DFT results

Calculations on a (101) slab of In₅ZnMg₄ (P4/mmm, #123) (12.6 Å film) with GGA-PBEsol yield a surface formation energy of 0.7 J/m².
With r2SCAN meta-GGA, we obtain for a (110) slab of Heusler SnNi₂Hf (4.4 Å film) a surface formation energy of 1.6 J/m².
Calculations on the (110) surface of Ge2STe (P21/m) (16.4 Å film) with r2SCAN meta-GGA yield a surface formation energy of 0.2 J/m².
With GGA-PBEsol, we obtain for a (10-10) slab of Zn₃NiRh₂ (P-3m1, #164) (3.6 Å film) a surface formation energy of 2.1 J/m².
Calculations on a (10-10) slab of Ni₂ScSb (P6₃/mmc, #194) (7.2 Å film) with GGA-PBEsol yield a surface formation energy of 1.9 J/m².
Calculations on a (110) slab of FeMn₄Ta₅ (P4/mmm, #123) (4.3 Å film) with HISS (remark: doubtful: it includes the strain energy of another functional's geometry) yield a surface formation energy of 2.5 J/m².
Calculations on a (10-10) slab of AlIn₂La₆ (P-62m, #189) (21.9 Å film) with HSE12s (remark: doubtful: it includes the strain energy of another functional's geometry) yield a surface formation energy of 0.9 J/m².
With GGA-PBEsol, we obtain for a (001) slab of Al₂Pd₅ (C2/c, #15) (10.7 Å film) a surface formation energy of 1.8 J/m².
Calculations on the (11-20) surface of Sc2Ag2C (R-3m) (9.7 Å film) with r2SCAN meta-GGA yield a surface formation energy of 1.4 J/m².
Calculations on a (110) slab of Ga₅Co₄Mn (P4/mmm, #123) (4.0 Å film) with DFT-LDA (remark: doubtful: it includes the strain energy of another functional's geometry) yield a surface formation energy of 2.1 J/m².
Calculations on the (10-10) surface of Mg3Y3Au2Ga (P-62m) (6.6 Å film) with r2SCAN meta-GGA yield a surface formation energy of 1.3 J/m².
Calculations on the (100) surface of Cd3Zn2S3Te2 (I-4m2) (4.2 Å film) with GGA-PBEsol yield a surface formation energy of 0.3 J/m².
With r2SCAN meta-GGA, we obtain for a (10-10) slab of AlCu₁₁ (P-62m, #189) (3.8 Å film) a surface formation energy of 1.8 J/m².
With GGA-PBEsol, we obtain for a (111) slab of In₂La₆N (Fm-3m, #225) (17.5 Å film) a surface formation energy of 0.8 J/m².
Calculations on a (110) slab of CuTiZr₂ (P4/mmm, #123) (10.8 Å film) with PET-MAD-S 1.6 (machine-learned potential) yield a surface formation energy of 1.8 J/m².
Calculations on a (110) slab of RuPu (Pm-3m, #221) (7.0 Å film) with GGA-PBEsol (remark: doubtful) yield a surface formation energy of 1.3 J/m².